First-principles data

## SrZrO₃ (strontium zirconium oxide) [No. 99]
PBE results
conduction-band effective mass: 0.59 m_e

## strontium indium vanadium oxide (Sr₂InVO₆) [No. 225]
r2SCAN results
conduction-band effective mass: 2.30 m_e

## calcium titanium platinum oxide (Ca₂TiPtO₆) [No. 12], +1% biaxial strain in the (010) plane
PBEsol results
conduction-band effective mass: 0.83 m_e

## tin molybdenum sulfide (SnMoS₄) [No. 187]
r2SCAN+D3(BJ) results
remark: doubtful: the gap is so narrow that the bands may be inverted
conduction-band effective mass: 0.55 m_e